Calculated properties

1. Mg2Cd2ZnS5 (space group Imm2): optB86b-vdW (remark: doubtful: it includes the strain energy of another functional's geometry) ΔH_f -1.08 eV/atom
2. Ag2HgSiSe4 (space group No. 31): MACE-MPA-0 (machine-learned potential) (remark: without LO-TO splitting) maximum zone-center phonon frequency (no LO-TO splitting) 372 cm-1
3. Ta5Rh (space group No. 12): HISS computed band gap 0.00 eV
4. Ba4SiGeO8 (space group Pmn21): PET-OMat-S (machine-learned potential) (remark: without LO-TO splitting) maximum zone-center phonon frequency (no LO-TO splitting) 871 cm-1
5. CsAlO2 (space group No. 141): MACE-MPA-0 (machine-learned potential) ΔH_f -2.65 eV/atom
6. WSnS2Se2 (space group No. 164): rVV10 min. optical phonon freq. at Γ (imag. as negative) 27.08 cm-1
7. Hg2Cd2S3Te (space group R3m): HISS computed direct band gap 0.224 eV
8. RhRuAl2 (space group Fm-3m), on the lattice of RhCoAl2: r²SCAN mean nearest-neighbour (NN) spacing 2.519 angstrom, ⟨d⟩ from the Ru site to its 8 NNs 2.519 angstrom